Calculated properties

Task: estimate the rev-vdW-DF2//r2SCAN+rVV10 result for the removal of one surface atom as RhBr3(g) on Br-adsorbed Rh(111) (θ = 16.1 Br/nm², initially adsorbate-free surface) (A = 0.75 nm² per surface cell) (remark: not checked against measurements; a rebuilt layer, which a real surface needn't reach; an upper bound; r2SCAN+rVV10's magnetism here may be an artefact).
Answer: ΔE_removal at the most favorable site found, with any ligands drawn from the surface 2.81 eV